compound  space group  case  functional  theoretical energy band gap [eV]
orthorhombic Cu2Sc2Sn (110)  Cmmm, no. 65  3.9 Å thin film  HISS  0.00
monoclinic Ba4Br4Ge (001)  C2/m, no. 12  10.0 Å thin film  GAM  0.54
LaNiO6I  P312  (11-20) surface, 5.2 Å film  hybrid DFT (HSE06)  2.02
tetragonal Ga2S4Se  I4/m, no. 87  -  hybrid DFT (HSE06)  3.07
monoclinic S2SeTeW2  Cm, no. 8  nanosheet, 1 layer thick  MS-B86bl  1.57
tetragonal InTa4 (001)  I4/m, no. 87  6.9 Å thin film  N12-SX  0.00
MoReS3Se  P2/m  sheet, 4 layers  r²SCAN+D3(BJ)  0.00
cubic Ga2PdRu (110)  Fm-3m, no. 225  6.4 Å thin film  HSEsol  0.00